Calculated properties

1. Au_6 on β-Mo₂N-structured tetragonal W₂N(001), bare surface, most stable configuration found, no reaction with the surface: r²SCAN+rVV10 (remark: this method missed its lab check; the slab's magnetism may be an artefact; the surface is metastable, as it has a lower form; the flat form isn't level) energy per atom to break the cluster up completely into isolated adatoms on the surface -0.05 eV, energy required to detach a single atom from the cluster onto the bare surface as an isolated adatom -0.46 eV, energy per atom relative to the bulk metal -0.35 eV, average binding energy per atom of the supported cluster, free-atom reference (positive = bound) 4.17 eV, binding energy relative to separate adsorbed clusters of 4 and 2 atoms (positive if bound) 0.89 eV, binding energy relative to separate adsorbed clusters of 3 and 3 atoms (positive if bound) 0.68 eV